When Mn on W's site beside O on Se's site in free-standing monolayer 2H-WSe₂ is calculated with rev-vdW-DF2, the lowest-energy charge state for a mid-gap Fermi level is 0.00 e.